Zn2TeO5 (No. 15), T = 600 K; r²SCAN; lattice thermal conductivity (κ_l) along [100] 1.9 W/m·K; b-axis lattice thermal conductivity 1.6 W/m·K; lattice part of the thermal conductivity along c 2.4 W/m·K
NaCuO (No. 139), free holes; r2SCAN+SOC (remark: The holes are so heavy that they may hop rather than move in bands, which the calculation assumes); Seebeck coefficient S at T = 600 K and doping concentration 1e+18 cm⁻³ 833 μV K⁻¹; Seebeck coefficient S at T = 600 K and doping concentration 1e+19 cm⁻³ 635 μV K⁻¹; Seebeck coefficient S at T = 600 K and doping concentration 1e+20 cm⁻³ 437 μV K⁻¹; Seebeck coefficient S at T = 600 K and doping concentration 1e+21 cm⁻³ 245 μV K⁻¹
cubic perovskite lithium barium hydride, T = 300 K; r²SCAN; phonon frequency at 50% of cumulative κ_lat (grain size 100 nm) 74 1/cm; phonon frequency at 90% of cumulative κ_lat (grain size 100 nm) 305 1/cm
Hf5Si3 (No. 193); r²SCAN; average linear thermal expansion coefficient at 300 K 7.2 ppm/°C; linear thermal expansivity α averaged over the range 300–1000 K 7.7 ppm/°C; direction-averaged linear thermal expansivity at 300 K from a full quasi-harmonic calculation 7.5 ppm/°C; thermal expansivity due to electrons 0.1 ppm/°C; Grüneisen parameter γ at 300 K 1.50; isochoric temperature derivative of pressure at 300 K 3.1 MPa/K
Ba3HfV2O9 (No. 5); r2SCAN+U; specific heat c_v at 298 K 0.363 J/(g K)
La2MgSiO6 (No. 148), T = 300 K; r²SCAN; a-axis κ_ph within one 100 nm crystallite 4.4 W/m·K; lattice contribution to the thermal conductivity along b within one grain of size 100 nm 4.4 W/m·K; phonon thermal conductivity in the c direction inside one 100 nm grain 5.1 W/m·K
Ba2CdBr6 (No. 14); r2SCAN+rVV10; specific heat c_v at 298 K 0.254 J/(g K)
SrBr2·6H2O (P321); r2SCAN and r2SCAN+rVV10; highest infrared-active longitudinal optical mode frequency 3666 1/cm